Calculated properties

## thermal ALD of Cu on Cu(111) from Cu(P(CH3)3)(acac), then O3, doses: 10 Pa for 2 s then 100 Pa for 10 s, with 5 s purges, acac: acetylacetonate
a mean-field microkinetic model on RPBE//rev-vdW-DF2 (worse than guessing on published processes) results
remark: this model missed its lab check; the growth of metal is probably false, as such processes give oxides; the model has no sink for the precursor's carbon, so any that stays limits growth; saturation is unsure, as dense layers rebuild the surface; no growth of Cu, with solid Cu2O favoured; that may be false, as this functional puts deposition too far uphill
net Cu growth per cycle (300 °C): 0.00 atoms/nm²